Task: estimate the HISS result for the (11-20) surface of Pb2SnSTe2 in P3m1 (11.0 Å film).
Answer: calculated band gap 1.16 eV

Q: What does MGGAC give for a MgZr$_{6}$Bi$_{2}$(10$\bar{1}$0) slab in P$\bar{6}$2m (20.2 Å film)?
A: The density of states N(E) averaged over approximately E$_{F}$ ± 0.2 eV is 0.786 states/eV per atom.

Task: estimate the DFT (LDA) result for an Ir$_{3}$Zn(100) slab in Imm2 (5.4 Å film).
Answer: density of states N(E) averaged over approximately E$_{F}$ ± 0.2 eV 1.165 states/eV per atom

Q: What does hybrid DFT (HSE06) give for a RbAuS$_{2}$(101) slab in P4/mbm (14.5 Å film)?
A: The mean nearest-neighbour distance is 2.564 Å, the distance between the top and bottom atomic planes of the slab is 14.22 Å and the minimum nearest-neighbour distance is 2.060 Å.

Q: What does HLE17 give for Te substituting for S (site 1 of 3) in a sheet of Pt2S3Se (8.33% Te) (remark: doubtful)?
A: The VBM depth below vacuum is 7.22 eV.

Task: estimate the r²SCAN+rVV10 result for Zr$_{2}$TiSn$_{2}$Se$_{10}$ in P3m1.
Answer: calculated widest band gap in the vicinity of the Fermi level 0.346 eV and calculated energy separation between the highest filled and lowest empty states 0.346 eV

Task: estimate the WC result for FePt$_{4}$Ni$_{4}$ in I4/mmm.
Answer: magnetization M 0.79 μ_B/atom

Task: estimate the DFT (r2SCAN) result for substitutional Se on the S site in Ag$_{2}$Cu$_{2}$TiS$_{4}$ in I$\bar{4}$2m (1 in 16).
Answer: unit-cell edge length a 5.538 Å, c lattice constant 11.74 Å, mean distance between the dopant and its 5 nearest neighbours 2.540 Å and ΔV$_{atom}$/V$_{atom}$ 0.759 %

Task: estimate the SCAN+rVV10 result for the (100) surface of SrMgIn3 in I-4m2 (9.3 Å film).
Answer: electron work function 3.74 eV

Task: estimate the rev-vdW-DF2 result for substitutional As on the O site (site 2 of 3) in Y$_{4}$S$_{3}$O$_{4}$ in Amm2 (1 in 12) (remark: doubtful: it includes the strain energy of another functional's geometry).
Answer: ΔE$_{sub}$ 8.60 eV

Task: estimate the DFT (r2SCAN) result for substitutional Cl on the S site in BaAu$_{2}$SnS$_{4}$ in I222 (1 in 16).
Answer: ΔE$_{sub}$ 0.28 eV

Task: estimate the DFT (PBEsol) result for a neutral vacant C site in V$_{3}$C$_{2}$ in R$\bar{3}$c (40-atom cell, V-rich).
Answer: E$_{form}$ -0.01 eV